formula	symmetry	system	functional	remark	result	measured
Al2CS	R3m, #160	(11-20)-oriented surface, 6.9 Å thick	HSEsol	-	conduction band minimum below the vacuum level 3.52 eV	-
aluminium selenide	Cc, #9	(010)-oriented surface, 10.0 Å thick	PBEsol+D3	-	ionization energy 5.86 eV	-
NiPtFe2	Pmmm, #47	-	PBE	-	lattice parameter along the a axis 2.652 Å; unit-cell parameter b 3.662 Å; c 5.243 Å; mass per unit volume 11.92 g/cc; average nearest-neighbor distance 2.527 Å; separation of the closest pair of atoms 2.457 Å	-
wurtzite indium(III) nitride	-	(11-20)-oriented surface, 3.5 Å thick	PBE	-	conduction band minimum below the vacuum level 4.34 eV	InN (P63mc): electron affinity = 5.8 eV (approximate value)
MoW3S8	-	sheet	HSE06	doubtful: it includes the strain energy of another functional's geometry	mixing enthalpy ΔH_mix with respect to MoS2 and WS2 in the same 2D structure -1.664 meV/atom	-
Ti2SiGeO8	Immm, #71	V_Ti⁰, 36 atoms per supercell	r²SCAN+rVV10	doubtful: the moment doesn't fit the electron count, so bands are partly filled on this k-mesh	cell spin magnetic moment 3.637 μ_B; maximum local spin moment 0.621 μ_B	-
orthorhombic chromium monoboride	-	(001)-oriented surface, 11.6 Å thick	PBEsol	-	magnetization M 0.15 μB/atom	-
Na2SbNbO6	Fm-3m	-	PBE	-	volume 12.4 Å³/atom	-
HfTe2	P-3m1	sheet, 1 layer	r2SCAN	-	density of states within about 0.2 eV of the Fermi energy 0.234 states/eV per atom	-
FePI	Pmn21, #31	V_Fe⁰, 24 atoms per supercell	PBEsol	-	mean outward relaxation of the nearest neighbours around the defect 0.229 Å; max. displacement of host atoms 0.277 Å	-
boron nitride	Fmm2, #42	nanosheet, thickness of 3 layers	r2SCAN	-	conduction band minimum below the vacuum level 1.54 eV	BN (cubic, F-43m): electron affinity = -0.3 eV
ZrHfGe2O8	I-4, #82	-	MACE-MPA-0+D3(BJ) (machine-learned potential)	-	elastic stiffness constant C44 77.63 GPa; ν_VRH 0.312	-